When Mn4As6S3 (R3m) is calculated with DFT (r2SCAN), the lattice constant a is 6.758 Å and the unit cell dimension c is 16.63 Å.

When the (001) surface plane of Ni2SnAs (Pmmn) (19.5 Å thick film) is calculated with mBEEF, the mean density of states in a window of roughly ±0.2 eV centred on EF is 0.568 states/eV per atom.

We ran HSEsol on Nb4WCr3N4 (P4mm) and found that its mean density of states in a window of roughly ±0.4 eV centred on EF is 0.275 states/eV per atom.

We ran AM05 on Te substituting for Cl in Na3InCl6 (R-3) (1 in 18) and found that its net spin magnetic moment per cell is 1 μB and its largest on-site spin moment is 0.453 μB.